First-principles data

SevenNet-0 (machine-learned potential) gives AlBaGaH2O3 (P-62c, hexagonal) (remark: without LO-TO splitting) a highest optical phonon frequency at Γ of 1144 cm⁻¹.